First-principles data

A Zn atom (bonded to 4 O at 1.94 to 2.09 Å) in a-In–Ga–Zn–O with cation ratio In:Ga:Zn = 1:3:6 (defect-free, quenched sample 6) was studied in LAK on r2SCAN geometries (remark: such values missed their lab check; a learned potential made the glass), where its ⁶⁷Zn NMR quadrupolar coupling parameter C_Q equals 21.8 MHz.

Within LAK on r2SCAN geometries, a Zn atom (bonded to 4 O at 1.90 to 2.08 Å) in amorphous Ga-Zn oxide (Ga:Zn = 1:2) (defect-free, quenched sample 3) (remark: such values missed their lab check; a learned potential made the glass) is found to have a ⁶⁷Zn NMR quadrupolar coupling parameter C_Q of -22.1 MHz.

Within LAK on r2SCAN geometries, a Zn atom (bonded to 4 O; to 5 O without the defect; 2.46 Å from the defect) at an O vacancy holding one H (charge +1; as H on metal; the missing O was bonded to 2 Ga and 2 Zn; nearest metals Ga at 1.8 Å, Ga at 1.9 Å, Zn at 2.5 Å, Zn at 2.7 Å and Zn at 3.3 Å) in a-In–Ga–Zn–O with cation ratio In:Ga:Zn = 1:1:4 (remark: such values missed their lab check; a learned potential made the glass; includes a lasting rearrangement of the glass) is found to have a ⁶⁷Zn NMR quadrupolar coupling parameter C_Q of -13.3 MHz.

Within LAK on r2SCAN geometries, a Zn atom (bonded to 5 O; 3.20 Å from the defect) at an O vacancy holding one H (charge -1; as H on metal; the missing O was bonded to 2 In and 1 Zn; nearest metals In at 1.8 Å, In at 1.9 Å, Zn at 2.2 Å, Ga at 2.8 Å and Ga at 3.0 Å) in amorphous InGaZnO4 (remark: such values missed their lab check; a learned potential made the glass; the structure isn't a minimum in HSE06; it may ionize in a larger cell; metals trap two of the electrons, and in HSE06 such forms are almost never as stable as charge +1) is found to have a ⁶⁷Zn NMR quadrupolar coupling parameter C_Q of 25.5 MHz.

Within r2SCAN with semicore states, a Zn atom (bonded to 4 O at 1.92 to 2.05 Å) in amorphous In-Zn oxide (In:Zn = 1:5) (defect-free, quenched sample 5) (remark: such values missed their lab check; a learned potential made the glass) is found to have a ⁶⁷Zn NMR quadrupolar coupling parameter C_Q of 17.2 MHz.

A Zn atom (bonded to 4 O; 3.57 Å from the defect) at an O vacancy with two H 4.3 Å away (charge 0; as two H on metals; the missing O was bonded to 4 In; the metals nearest to the vacant site are In at 2.2 Å, In at 2.7 Å, In at 2.7 Å, In at 2.9 Å and Zn at 3.0 Å) in amorphous In-Zn oxide (In:Zn = 1:2) was studied in LAK on r2SCAN geometries (remark: such values missed their lab check; a learned potential made the glass; includes a lasting rearrangement of the glass), where its ⁶⁷Zn NMR quadrupolar coupling parameter C_Q equals 29.4 MHz.

Within HSE06 on r2SCAN geometries, a Zn atom (bonded to 5 O; 2.47 Å from the defect) at interstitial H (charge -1; as a hydroxyl; nearest metals Ga at 2.2 Å, Zn at 2.4 Å, Zn at 2.5 Å, Ga at 2.5 Å and Zn at 2.6 Å) in a-In–Ga–Zn–O with cation ratio In:Ga:Zn = 1:2:1 (remark: such values missed their lab check; a learned potential made the glass; metals trap two of the electrons, and in HSE06 such forms are almost never as stable as charge +1; includes a lasting rearrangement of the glass) is found to have a ⁶⁷Zn NMR quadrupolar coupling parameter C_Q of 22.2 MHz.

A Zn atom (bonded to 4 O; 2.36 Å from the defect) at an O vacancy holding two H (charge 0; as two H on metals; the missing O was bonded to 4 Zn; nearest metals Zn at 2.0 Å, Zn at 2.1 Å, Zn at 2.4 Å, Zn at 2.8 Å and Zn at 2.9 Å) in amorphous Ga-Zn mixed oxide with a molar Ga-to-Zn ratio of 1:5 was studied in LAK on r2SCAN geometries (remark: such values missed their lab check; a learned potential made the glass; includes a lasting rearrangement of the glass), where its ⁶⁷Zn NMR quadrupolar coupling parameter C_Q equals 38.5 MHz.

Within DFT (r2SCAN), a Zn atom (bonded to 5 O; 3.98 Å from the defect) at an O vacancy holding two H (charge 0; as one H on metal and a hydroxyl; the missing O was bonded to 2 In and 1 Ga; nearest metals Ga at 1.9 Å, In at 2.3 Å, In at 2.5 Å, Zn at 3.2 Å and Zn at 3.8 Å) in a-In–Ga–Zn–O with cation ratio In:Ga:Zn = 5:1:6 (remark: such values missed their lab check; a learned potential made the glass; it may ionize in a larger cell) is found to have a ⁶⁷Zn NMR quadrupolar coupling parameter C_Q of -28.0 MHz and an asymmetry parameter η of the electric field gradient tensor of 0.63.

A Zn atom (bonded to 5 O; 2.53 Å from the defect) at interstitial H (charge -1; as a hydroxyl; nearest metals In at 2.2 Å, In at 2.5 Å, Zn at 2.5 Å, In at 2.9 Å and Zn at 3.2 Å) in amorphous In-Zn oxide (In:Zn = 2:1) was studied in HSE06 on r2SCAN geometries (remark: such values missed their lab check; a learned potential made the glass; it may ionize in a larger cell; metals trap two of the electrons, and in HSE06 such forms are almost never as stable as charge +1), where its ⁶⁷Zn NMR quadrupolar coupling parameter C_Q equals -17.5 MHz.

Within HSE06 on r2SCAN geometries, a Zn atom (bonded to 4 O; 3.78 Å from the defect) at interstitial H (charge +1; as a hydroxyl; nearest metals Ga at 2.4 Å, Zn at 2.5 Å, Ga at 2.6 Å, Zn at 3.1 Å and Zn at 3.1 Å) in amorphous Ga-Zn oxide (Ga:Zn = 1:1) (remark: such values missed their lab check; a learned potential made the glass; includes a lasting rearrangement of the glass) is found to have a ⁶⁷Zn NMR quadrupolar coupling parameter C_Q of 23.9 MHz.

A Zn atom (with a share of the trapped electrons; neighbours O at 1.94 and 2.10 Å; H at 1.89 Å; nearest metal Zn at 2.47 Å; 1.53 Å from the defect) at an O vacancy holding one H (charge -1; as H on metal; the missing O was bonded to 1 In and 3 Zn; nearest metals Zn at 1.5 Å, Zn at 1.9 Å, In at 2.2 Å, Zn at 2.7 Å and Zn at 2.9 Å) in amorphous In-Zn mixed oxide with a molar In-to-Zn ratio of 1:3 was studied in DFT (r2SCAN) (remark: such values missed their lab check; a learned potential made the glass; it may ionize in a larger cell; metals trap two of the electrons, and in HSE06 such forms are almost never as stable as charge +1), where its ⁶⁷Zn NMR quadrupolar coupling parameter C_Q equals -24.6 MHz and its asymmetry parameter η of the electric field gradient tensor equals 0.64.